At the GGA-PBEsol level, RuNiCaGe2 (I-4m2, no. 119) shows an atomic volume of 16.8 Å3/atom.

At the r2SCAN meta-GGA level, Ba2LaZrO6 (C2/m) (-1.6% uniaxial strain along [010]) shows an atomic volume of 16.7 Å3/atom.

At the GGA-PBEsol level, Ga2ZnTa (P4/mmm, no. 123) shows an atomic volume of 15.1 Å3/atom.

According to optB88-vdW, BiTa2K3O9 (P-3m1, no. 164) has an atomic volume of 13.6 Å3/atom.

According to r2SCAN meta-GGA, Ag2Rh3IrCa4 (Cm, no. 8) has an atomic volume of 21.1 Å3/atom.

At the r2SCAN+SOC level, ZrLiSe2 (P-3m1, no. 164) (+0.75% uniaxial strain along [0001]) shows an atomic volume of 20.3 Å3/atom.

According to HSEsol, HfZr2TiN2 (Pm) has an atomic volume of 14.5 Å3/atom.

At the GGA-PBEsol level, Cs2AlCl5 (P4/mmm) shows an atomic volume of 32.3 Å3/atom.

At the vdW-DF2 level, Au3HfS4 (P-43m, no. 215) shows an atomic volume of 30.8 Å3/atom.

At the r2SCAN-L level, Al2InZr (P4/mmm, no. 123) shows an atomic volume of 18.7 Å3/atom.

According to DFT-LDA, Sn2Ca6NF (Fm-3m, no. 225) has an atomic volume of 21.8 Å3/atom.

According to PET-OMAD-S (machine-learned potential), ordered Cd0.2Hg0.4Zn0.4Se (Imm2, no. 44) has an atomic volume of 26.0 Å3/atom.

According to MS2, LaSrPSe (R3m, no. 160) (-0.8% biaxial strain in the (0001) plane) has an atomic volume of 29.0 Å3/atom.

At the PET-OMat-S+D3(BJ) (machine-learned potential) level, ordered Sn0.2Si0.8C (R3m, no. 160) shows an atomic volume of 11.3 Å3/atom.

According to GFN1-xTB (tight binding), GaAl3P3Sb (Cm) (at 1 GPa) has an atomic volume of 22.1 Å3/atom.

According to GGA-PBEsol, ordered LiIn0.5Ga0.5Se2 (I-4, no. 82) (at 8 GPa) has an atomic volume of 20.8 Å3/atom.